Calculated properties

Q: What does ωB97M-V//ωB97X-D3(BJ) give for cleavage of free MoBr₄⁺ into MoBr₃ and Br with the charge retained on the Br fragment (remark: not checked against measurements)?
A: The E_diss at 0 K is 5.72 eV.

Q: What does ωB97M-V//ωB97X-D3(BJ) give for the gas-phase dissociation PH(iPr)⁻ → PH⁻ + iPr (remark: not checked against measurements)?
A: The E_diss at 0 K is 2.71 eV.